Calculated properties

Ni(pyz)2(SnF₆)
functional: PBE-D4
pore-limiting diameter: 3.00 Å
E_bind(CO₂): 58.3 kJ/mol
E_bind(C₂H₂): 58.3 kJ/mol
Xe binding energy: 35.8 kJ/mol

Zn(pyrazine)2SiF6
functional: the DFT code (rVV10)
pore-limiting diameter: 3.50 Å
E_bind(CO₂): 55.5 kJ/mol
E_bind(C₂H₂): 60.0 kJ/mol
Xe binding energy: 45.9 kJ/mol

Mg(pyz)2(GeF₆)
functional: PBE-D4
pore-limiting diameter: 3.56 Å
E_bind(CO₂): 45.3 kJ/mol
E_bind(C₂H₂): 48.9 kJ/mol
Xe binding energy: 35.2 kJ/mol

+0.5% strained MOF Ni(pyz)2SnF₆
functional: r2SCAN-D4 geometry with van der Waals radii
pore-limiting diameter: 3.08 Å

+2% strained MOF Mg(pyz)2SiF₆
functional: the DFT code (rVV10)
pore-limiting diameter: 3.72 Å
E_bind(CO₂): 47.1 kJ/mol
E_bind(C₂H₂): 52.7 kJ/mol

+0.9% strained MOF Mg(pyz)2NbOF₅
functional: PBE-D4
pore-limiting diameter: 3.54 Å
E_bind(CO₂): 45.7 kJ/mol
E_bind(C₂H₂): 48.7 kJ/mol
Xe binding energy: 33.7 kJ/mol

Ni(pyz)2(SiF₆)
functional: r2SCAN-D4 geometry with van der Waals radii
pore-limiting diameter: 3.25 Å

[Cu(2-aminopyrazine)(pyrazine)(SiF₆)]
functional: r2SCAN-D4 geometry with van der Waals radii
pore-limiting diameter: 2.91 Å